DFT results

Ta2MnRu3 [P4/mmm, #123]; r²SCAN; net spin moment 0.77 μB per atom
NbTiCo10 [R-3, #148]; r²SCAN (remark: doubtful); net spin moment 1.11 μB per atom
LiNi2IO6 [R3, #146]; GGA-PBEsol; net spin moment 0.00 μB per atom
Ce2GeCl2 [P-3m1, #164], pressurized to 4 GPa; r2SCAN+D3(BJ); net spin moment 0.37 μB per atom